Computed values

When tetragonal Nb-Ga-Sn compound Nb$_{5}$GaSn$_{2}$ (#140) (r2SCAN-relaxed structure) is calculated with r2SCAN + Boltzmann transport with a constant mean free path (remark: this method missed its lab check; the bands' parts of the mean Hall coefficient nearly cancel, so unequal scattering could change even its sign), the Hall carrier density at 295 K from the absolute value of the average Hall coefficient is 3.94 ×10²² cm⁻³ and the Hall mobility per nm of mean free path at 295 K is 0.731 cm²/Vs. We ran r²SCAN on N_O in low-density a-InGaZnO$_{4}$ (5.53 g/cm³) (O site originally coordinated by Ga (1.90 Å), two Zn (2.02 and 2.12 Å) and In (2.11 Å)) (remark: a learned potential made the glass; not checked against measurements, and a related check on crystals missed; a single hole may be bound too weakly; one site in one model) and found that its transition level ε(+1/0) measured down from the CBM is 0.65 eV, its transition level ε(0/-1) measured down from the CBM is 0.86 eV, its transition level ε(+1/0) measured from the VBM is 0.88 eV and its transition level ε(0/-1) measured from the VBM is 0.66 eV. When a 5-atom Mo cluster on CH$_{3}$-terminated Si(111), with one CH$_{3}$ per top-layer Si atom (lowest-energy isomer identified, without surface reaction) is calculated with rev-vdW-DF2 (remark: the same calculation in r2SCAN+rVV10 missed its lab check; an atom lies within the surface; may include a change of the surface itself; includes the cost of raising sunken adatoms to the surface; rests on an intact structure that is metastable against reacting with the surface), the energy cost of splitting off one atom as an isolated adatom is 2.27 eV. We ran PBE0-D3(BJ)//ωB97X-D3(BJ) on the gas-phase dissociative electron attachment e⁻ + PO(OMe)2 → P(OMe)2⁻ + O (remark: not checked against measurements) and found that its thermochemical onset at 0 K is 4.84 eV.